First-principles data

| Formula | Space group | Case | Functional | Remark | Result |
|---|---|---|---|---|---|
| gas-phase abstraction Ir(cod)Cp + CH3 → Ir(cyclo[CH2CH2CHCHCH2CHCHCH])Cp + CH4 | - | cod: 1,5-cyclooctadiene | transition-state theory with Eckart tunneling on ωB97M-V//ωB97X-D3(BJ) | not checked against measurements | log10(k_∞/cm³ molecule⁻¹ s⁻¹) at 100 °C -18.0; log10(k_∞/cm³ molecule⁻¹ s⁻¹) at 200 °C -17.2; log10(k_∞/cm³ molecule⁻¹ s⁻¹) at 300 °C -16.5; log10(k_∞/cm³ molecule⁻¹ s⁻¹) at 400 °C -16.0 |
| wurtzite ZnO | P63mc | In on Zn's site next to a vacancy of O, net spin 0 μB at charge +3 and 1 μB at charge +2, in a metastable form at charge +3 | HISS | one charge is never the lowest (negative U); the pair isn't bound at some charges | total mass-weighted distortion ΔQ (+3/+2) 8.14 amu^½ Å; ΔR_max between charge states +3 and +2 0.69 Å |
| the reaction W(CH3)6* → W(CH2)(CH3)5* + H* on Si-terminated tetragonal WSi2(112) precovered with 7.2 H per nm² | - | 1.24 nm² cell | r2SCAN+rVV10//rev-vdW-DF2 | the same calculation in rev-vdW-DF2 missed its lab check on clean surfaces' barriers; only an estimate, as no saddle converged | E_TS − E_IS, with the adsorbed reactant as initial state 0.74 eV |
| 1T-hafnium disulfide | P-3m1, #164 | B atom occupying a S lattice site (B_{S}), with the pure elements as reservoirs | HSE06 | not converged with the cell's size; an unsure finite-size correction; not checked against measurements | defect formation energy of the +5 charge state for E_F at the valence band edge 0.12 eV |
| gas-phase protolysis SiH(CH3)3 + CH3C(O)OH → Si(CH3)3(OC(CH3)(O)) + H2 | - | - | r2SCAN-D4//ωB97X-D3(BJ) | - | ΔH of reaction at 298 K -100.4 kJ mol⁻¹ |
| amorphous indium-gallium oxide (1:2 In:Ga) | - | O atom (bonded to 1 In and 2 Ga; 2.41 Å from the defect) at an O vacancy with two H 3.5 and 4.1 Å away (charge 0; as two H on metals; the missing O was bonded to 1 In and 2 Ga; the metals nearest to the vacant site are Ga at 2.0 Å, In at 2.0 Å, Ga at 2.3 Å, In at 3.0 Å and In at 3.5 Å) | HSE06 on r2SCAN geometries | such values missed their lab check; a learned potential made the glass | ¹⁷O NMR quadrupolar coupling parameter C_Q 6.36 MHz |
| YF3(010) with a single extra YF3 formula unit | - | reaction YCl* + F* + SiCl4(g) → YCl2* + SiFCl3(g) at the added Y atom (originally bonded to 6 F), 1.66 nm² cell | RPBE//r2SCAN+rVV10 | not checked against measurements | reaction energy of the ligand's uptake 0.06 eV |
| amorphous Ga-Zn oxide (Ga:Zn = 2:1) | - | H atom (neighbours Ga at 1.58 Å (which has 3 O), Zn at 1.78 Å (4 O); nearest O at 2.38 and 2.61 Å) at an O vacancy holding two H (charge +2; as one H on metal and a hydroxyl; the missing O was bonded to 2 Ga and 2 Zn; nearest metals Ga at 1.7 Å, Ga at 2.3 Å, Zn at 2.4 Å, Zn at 2.5 Å and Ga at 3.5 Å) | r2SCAN | such values missed their lab check, which had only other elements; a learned potential made the glass | ²H QCC (C_Q) 0.093 MHz; quadrupolar asymmetry parameter η_Q 0.18 |
| layered hexagonal (held flat) AlN with Y on 8.33% of the cation sites | - | clamped to the wurtzite phase's (0001) plane at +2% biaxial strain, one quasi-random Al44Y4N48 cell | r2SCAN+rVV10 | - | volume per cation site 19.90 Å3; ratio of lattice constants c/a 1.365; mean in-plane stress (tensile positive) -17.7 GPa |
| SiO2/4H-SiC(11-20) stack | - | O atom (bonded to 2 Si at 1.62 to 1.63 Å with an angle of 139°; 3.2 Å from the defect's centre; 3.5 Å into the amorphous SiO2 from the other interface) at interstitial C (charge -1; spin moment 1 μB; 4.5 Å into the amorphous SiO2 from the interface) in a stack | r2SCAN ΔSCF on HSE06 geometries | atoms' shifts narrowly missed their lab check; one small model of the interface; the mean of any spin-split line | O 1s core-level shift with respect to the mean binding energy in the interior of a-SiO2 without the defect -0.24 eV |
| acid hydrolysis of the Si–O bond in the low-k organosilicate cluster model Si(CH3)(OH)2-OSiH3 by aqueous H3O⁺ | - | 1 further explicit water, etchant at 1 mol/L, associative path | r2SCAN-D4/SMD//B3LYP-D4 | this method missed its lab check; the change with temperature is unreliable; with so few waters the barrier may be far off | log10(k_Eyring/s⁻¹) per bond at 80 °C with 1 mol/L etchant -0.9; log10(k_Eyring/s⁻¹) per bond at 160 °C with 1 mol/L etchant 0.3 |
| elementary step Al(CH3)3I* → Al(CH3)2I* + CH3* over Al/Cu-terminated CuAl2(101) (θ phase) | - | - | optB88-vdW//rev-vdW-DF2 | the same calculation in rev-vdW-DF2 missed its lab check | E_TS − E_IS, with the adsorbed reactant as initial state 0.65 eV |